DFT results

compound  symmetry  theory  remark  ΔHf [eV/atom]
NbPtSe2Te2  Pm  r2SCAN+D3(BJ)  doubtful: it includes the strain energy of another functional's geometry  -0.46